With GGA-PBEsol, we obtain for ZrHfNi3CoSi4 (P2, monoclinic) an atomic volume of 13.3 Å3/atom.
Calculations on Cu2HgAgLa4Sb8 (I-42m, tetragonal) with GGA-PBEsol yield an atomic volume of 25.4 Å3/atom.
Calculations on Ge2ScBiSeTe4 (Cm, monoclinic) with r2SCAN+rVV10 yield an atomic volume of 29.9 Å3/atom.
Calculations on ZnCd3Te2Se2 (Cmm2, orthorhombic) with Stillinger-Weber (force field) yield an atomic volume of 29.3 Å3/atom.
Calculations on Al5P2As3 (I-4m2, tetragonal) with r²SCAN yield an atomic volume of 21.9 Å3/atom.
Calculations on IrTiSi2 (Pmc21, orthorhombic) with GGA-PBEsol yield an atomic volume of 13.9 Å3/atom.
With DFT-LDA, we obtain for 1T-HfSe2 an atomic volume of 23.2 Å3/atom.
Calculations on MoFeP (Pnma) with GGA-PBE yield an atomic volume of 12.1 Å3/atom.